Calculated properties

formula, case, functional, ⁷Li A-tensor eigenvalue with the smallest absolute value [MHz], ⁷Li principal hyperfine coupling constant of intermediate magnitude [MHz], largest-magnitude principal component of the ⁷Li HFC tensor [MHz]
monoclinic gallium sesquioxide, "Li substituting for Ga paired with Fe substituting for Ga, charge -2, spin 5/2, on the Ga site with 6 O at a mean 2.00 Å and the Ga site with 6 O at a mean 2.00 Å, about C1 symmetry, nucleus: Li with 6 O at 1.98 to 2.28 Å, part of the defect, 2.96 Å from the atom with the most spin", HSE06, -0.63, -0.92, 2.50